DFT results

Task: estimate the HSE06 ΔSCF on r2SCAN+rVV10 geometries result for an F atom (bonded to S; one of 5 alike) of intact adsorbed SF6 on bare monoclinic-phase HfO2 (-111) substrate (adsorbate coverage of 0.76 per nm²) (remark: its lab check passed, but had no case like this; less sure, as electrons probably drifted into a level that the hole pulls down).
Answer: F 1s BE (vs. E_vac of the adsorbate-free surface, one-point calibration to experiment) 694.58 eV

Q: What does RPBE-D3//r2SCAN+rVV10 give for hydroxylated anatase TiO2(001) (4.7 terminal OH per nm²) with adsorbed BH3 (molecularly adsorbed at 0.78 per nm²) (remark: not checked against measurements; the real surface's reconstruction is left out; at best metastable, as a reacted form is lower in r2SCAN+rVV10)?
A: The adsorption energy with respect to 1/2 B2H6(g) is -0.06 eV.

Task: estimate the r²SCAN result for a Ga atom (bonded to 4 O; 3.33 Å from the defect) (the higher in coupling of 2 such) at an O vacancy (charge +2; the missing O was bonded to 3 Ga; nearest metals Ga at 2.0 Å, Ga at 2.1 Å, Ga at 2.5 Å, In at 3.0 Å and Ga at 3.3 Å) in amorphous In-Ga oxide (In:Ga = 1:5) (remark: such values missed their lab check; a learned potential made the glass).
Answer: nuclear quadrupole coupling constant C_Q of ⁷¹Ga 17.0 MHz and electric field gradient asymmetry parameter 0.60

Q: What does CCSD(T)//ωB97X-D3(BJ) give for the gas-phase dissociative ionization e⁻ + AsCl2(SH) → AsCl2⁺ + SH + 2 e⁻ (remark: not checked against measurements)?
A: The thermodynamic threshold (T = 0 K) is 11.08 eV.

Q: What does PW6B95-D3(BJ)//ωB97X-D3(BJ) give for the product complex of the gas-phase ligand exchange Nb(N(CH3)2)5 + AlH3 → NbH(N(CH3)2)4 + AlH2(N(CH3)2) (singlet) (remark: not checked against measurements)?
A: The relative enthalpy at 298 K (vs. separated reactants) is -169.4 kJ/mol.

Task: estimate the a collision-limit estimate on r2SCAN-D4//PBE0-D3(BJ) result for the gas-phase reaction GeHF3 → GeF3 + H (remark: not checked against measurements).
Answer: common logarithm of an upper bound on the high-pressure-limit rate constant in s⁻¹ at 200 °C -21.0, common logarithm of an upper bound on the high-pressure-limit rate constant in s⁻¹ at 300 °C -14.4 and common logarithm of an upper bound on the high-pressure-limit rate constant in s⁻¹ at 400 °C -9.7

Q: What does RPBE//rev-vdW-DF2 give for N(CH3)2* ⟶ CH3NCH2* + H* at the Si-terminated (011) facet of IrSi (lattice constants b < a < c)?
A: The Ea from the adsorbed reactant is 0.82 eV.

Q: What does transition-state theory on rev-vdW-DF2//r2SCAN+rVV10 (no better than guessing on published processes) give for the initial uptake of bis(ethylcyclopentadienyl)ruthenium after the inhibitor 3-hexyne (100 Pa; a layer with a one-molecule gap in each cell wherever it stays) on bare Ru(0001) versus β-Si3N4(0001) with 6.0 OH and 6.0 NH per nm² (precursor at 10 Pa) (remark: this method missed its lab check on sticking probabilities; first steps on ideal surfaces, not a film's selectivity; the slab has a lower form; this approach missed its lab check on selectivity; uptake on Ru(0001) is rough)?
A: The base-10 logarithm of the Ru(0001)-to-hydroxylated-Si3N4 uptake rate ratio at 150 °C is 14.9, the base-10 logarithm of the Ru(0001)-to-hydroxylated-Si3N4 uptake rate ratio at 250 °C is 10.7 and the base-10 logarithm of the Ru(0001)-to-hydroxylated-Si3N4 uptake rate ratio at 350 °C is 7.9.

Q: What does optB88-vdW//rev-vdW-DF2 give for CH3CH(CH3)NH2 adsorbed on Al/Ni-terminated NiAl(110) (remark: the same calculation in rev-vdW-DF2 missed its lab check)?
A: The adsorption energy ΔE_ads (exothermic negative) is -1.20 eV and the formation energy (gas-phase references: CH4, NH3, H2) is 0.88 eV.

Task: estimate the optB88-vdW//rev-vdW-DF2 result for N2H4(a) → 2 NH2(a) over Ir(211) (remark: the same calculation in rev-vdW-DF2 missed its lab check).
Answer: Ea from the adsorbed reactant 0.16 eV and transition-state energy referenced to the vapour-phase reactant -1.86 eV

Q: What does r²SCAN give for the Σ97 (5 5 12)[1-10] symmetric tilt grain boundary in bcc W?
A: The minimum W–W separation is 2.50 Å.

Q: What does harmonic transition-state theory on optB88-vdW//rev-vdW-DF2 give for HCl* dissociation to Cl* and H* on the Rh(211) surface (remark: the same calculation in rev-vdW-DF2 missed its lab check on barriers; no saddle, as the path falls straight to the products; a reactant or product has no intact minimum)?
A: The 300 °C reverse rate constant per site at unit coverages, log10(k/s⁻¹) is -1.4.